Sr2Al2Si2P3N3 (space group #1) / DFT (PBEsol) / B0 106 GPa
KRb3Li2Bi2 (space group #6) / DFT (PBEsol) / B0 13 GPa
RuCu (space group #99) / PET-OMat-S (machine-learned potential) / B0 191 GPa
Li2BaCaSbAs (space group #12) / MACE-MPA-0 (machine-learned potential) / B0 37 GPa